Calculated properties

r²SCAN run on In6CN2 (C2/m) finished: average distance from the In site to its 3 nearest neighbors = 2.381 angstrom